DFT results

YNbN2 in P63/mmc, under biaxial strain of +4.5% in the (0001) plane, other dimensions fixed; DFT-HSE06; calculated Eg^dir 0.862 eV; energy difference ΔE with respect to the unstrained lattice 85.42 meV/atom; average in-plane normal stress (+ tensile, − compressive) 23.06 GPa
Fr5CuO2S in P4/mmm; DFT-HSE06; calculated Eg^dir 1.609 eV
ordered Mg0.75Hg0.25S in P-43m, -2.25% axial strain in the [001] direction; DD-r2SCANH; calculated Eg^dir 3.497 eV
2H-silver aluminum oxide, +2.25% axial strain in the [1-100] direction; DD-RSH-CAM; calculated Eg^dir 4.753 eV